{"compound": "GeS2 (amorphous)", "system": "one triplet O2 molecule, at one cell's bottleneck, in a ring of 9 Ge and 9 S atoms, centred 2.48 Å from the nearest atom of the undisturbed glass, closest contact O to S 3.00 Å, at the transition state", "method": "r2SCAN+rVV10", "remark": "a learned potential made the glass; the search can miss sites where the gas takes an electron or reacts; the top is approximate, as no saddle converged", "q_Bader(molecule) [e]": -0.06, "on-molecule spin as a fraction of the free-molecule spin (S/S_free)": 0.98, "intramolecular bond distance [Å]": 1.227, "largest shift in position of a host atom [Å]": 0.53, "glass strain energy [eV]": 0.15}
{"compound": "hydroxylated m-HfO2(-111) slab with 2.3 singly coordinated and 2.3 bridge-bonded OH groups per nm² of surface", "system": "Al atom (bonded to C and 2 Cl, and to 2 O of the surface) of intact adsorbed AlMeCl2, coverage 0.76 × 10¹⁴ cm⁻²", "method": "r2SCAN+rVV10", "remark": "a bond of the surface opens", "Al-C bond distance [Å]": 1.96, "shortest Al–Cl bond length [Å]": 2.34, "maximum bond distance r_max(Al–Cl) [Å]": 2.36, "length of the shortest bond from aluminum to surface oxygen [Å]": 1.83, "longest Al–O(surf) bond length [Å]": 1.92, "vertical offset Δz from the highest non-H atom of the pre-adsorption surface [Å]": 0.8}